Calculated properties

Task: estimate the r²SCAN-D4//ωB97X-D3(BJ) result for the gas-phase dissociative electron attachment e⁻ + ZnMe(dmp) → ZnMe⁻ + dmp (dmp: 3-dimethylaminopropyl) (remark: not checked against measurements).
Answer: thermochemical threshold energy at 0 K 2.39 eV

Task: estimate the LAK on r²SCAN geometries result for an O atom (bonded to 3 In at 2.06 to 2.10 Å) in amorphous oxide with a metal composition of In:Ga:Zn = 5:1:3 (melt-quench model no. 4, without defects) (remark: such values missed their lab check; a learned potential made the glass).
Answer: quadrupole coupling C_Q of ¹⁷O 4.45 MHz